Task: estimate the r2SCAN+rVV10 result for RuCpEt(CO)2 adsorbed on Si(100)-(2×1), with one H on each dimer atom (coverage 0.85 per nm², intact).
Answer: shortest nonbonded distance from adsorbate Ru to surface H 3.24 Å, largest change in C-C bond length on adsorption 0.021 Å and largest change in Ru-C bond length on adsorption 0.013 Å